| Compound | Symmetry | Method | Remark | Enthalpy of formation [eV atom⁻¹] |
|---|---|---|---|---|
| EuCuGa3 | No. 107 | PET-OMat-S (machine-learned potential) | not the ground state | -0.45 |
| La2AgP2O | No. 12 | HSE06 | - | -1.82 |
| In4AsPSb2 | No. 82 | LDA | - | -0.14 |
| Rh2Si | No. 62 | HSE06 | doubtful: it includes the strain energy of another functional's geometry | -0.92 |